Calculated properties

| compound | symmetry | case | method | remark | result |
|---|---|---|---|---|---|
| trigonal Fe-Co compound Fe<sub>3</sub>Co<sub>5</sub> | P3m1 | - | PET-OMat-S (machine-learned potential) | without LO-TO splitting | ω<sub>max</sub>(Γ) 270 1/cm |
| tetragonal ditantalum silicide | I4/mcm | platinum atom occupying a tantalum lattice site, site fraction 1/16 | HISS | - | average DOS within approximately ±0.4 eV of the Fermi level 0.383 states/eV per atom |
| triclinic arsenic telluride | P-1 | sulfur atom occupying an arsenic lattice site, site fraction 1/18 | r2SCAN+D3(BJ) | - | ΔE<sub>sub</sub> 0.89 eV |
| orthorhombic zirconium gallium selenide (Zr<sub>3</sub>GaSe) | Cmcm | - | r²SCAN | - | bulk modulus B<sub>0</sub> 114 GPa |
| TiV2C | Cmcm | (010) surface, 8.6 Å film | r²SCAN | - | ⟨d<sub>NN</sub>⟩ 2.223 Å; geometric slab thickness excluding atomic radii 7.661 Å; closest atom–atom distance 2.171 Å |
| monoclinic Co-Ni-Al compound Co<sub>2</sub>Ni<sub>3</sub>Al<sub>2</sub>(100) slab | C2/m | slab thickness = 3.7 Å | HSE | - | calculated band gap 0.00 eV |
| monoclinic magnesium cadmium zinc sulfide (MgCd<sub>4</sub>Zn<sub>3</sub>S<sub>8</sub>) | Cm | - | GGA-PBEsol | - | bulk modulus B<sub>0</sub> 65 GPa |
| monoclinic trivanadium tetrasulfide(010) slab | C2/m | slab thickness = 4.8 Å | r²SCAN | not the ground state | average DOS within approximately ±0.2 eV of the Fermi level 0.308 states/eV per atom; electron spin polarization in an energy window around E<sub>F</sub> -31.37 %; maximum local spin moment 2.065 μB |